Calculated properties

Within DFT (PBEsol), Re (space group P6_3/mmc) (pure shear stress on the (0001) plane in the [1-100] direction) (remark: the same calculation in r2SCAN missed its lab check; in r2SCAN the structure is unstable, or nearly so, even before it's strained; earlier instabilities weren't tested) is found to have an ideal shear strength (ISS) taken as the first peak in true stress of 11.7 GPa. Within DFT (PBEsol), an ordered alloy with oxygen at a site fraction x = 1/8 on the nitrogen sublattice of AlN (space group P6_3mc) (Al8N7O on the wurtzite lattice, uncharged Cm cell, pure shear on (10-10) toward [-12-10], all other stresses held at zero) (remark: not checked against measurements; may be of another magnetic state; the cell distorts with no load, and only one orientation of that was followed; earlier instabilities weren't tested) is found to have an ideal shear strength (ISS) taken as the first peak in true stress of 15.0 GPa, an engineering shear strain at peak shear stress of 22.5 % and a relative change in ideal shear strength τ_max vs. the pure host of -11.0 %. Within r2SCAN meta-GGA, Co (space group P6_3/mmc) (pure shear stress on the (10-10) plane in the [-12-10] direction) (remark: the same calculation in PBEsol missed its lab check; the functionals may not fail in the same way; this functional wrongly puts hcp cobalt above fcc, which may make its peak early) is found to have an ideal shear strength (ISS) taken as the first peak in true stress of 2.24 GPa. CuI (space group F-43m) (in shear on (111) along [1-10], other stresses relaxed) was studied in RPBE (remark: the same calculation in r2SCAN missed its lab check; another distortion may set in much earlier), where its ideal shear strength (ISS) taken as the first peak in true stress equals 2.24 GPa.